DFT results

rhombohedral MnSn$_{3}$O$_{8}$ (space group R-3m, No. 166) | HSE | max. atomic spin moment m$_{s}$ 3.150 Bohr magnetons | median energy of optical transitions 7.733 eV
triclinic C$_{14}$H$_{16}$Cu$_{2}$N$_{8}$S$_{4}$ (space group P-1, No. 2), at 2 GPa | r²SCAN+rVV10 | max. atomic spin moment m$_{s}$ 0.510 Bohr magnetons
rhombohedral In$_{2}$PbFeCl$_{6}$ (space group R-3, No. 148), -2.4% uniaxial strain along [11-20] | r²SCAN | max. atomic spin moment m$_{s}$ 3.451 Bohr magnetons
tetragonal TiFe$_{2}$Sn (space group P4/mmm, No. 123), on the lattice of TiFe2Al | r²SCAN | max. atomic spin moment m$_{s}$ 0.000 Bohr magnetons
tetragonal Ba$_{2}$UCuO$_{6}$ (space group I4/mmm, No. 139) | r²SCAN | max. atomic spin moment m$_{s}$ 0.647 Bohr magnetons
tetragonal Cs$_{2}$RhF$_{5}$ (space group P4/mmm, No. 123) | WC | max. atomic spin moment m$_{s}$ 0.098 Bohr magnetons
monoclinic chromium ditelluride (CrTe$_{2}$) (space group C2/m, No. 12), spins 120° spiral | HSE | max. atomic spin moment m$_{s}$ 3.129 Bohr magnetons
Sr2IrInO6 (space group C2/m) | HSE | max. atomic spin moment m$_{s}$ 1.275 Bohr magnetons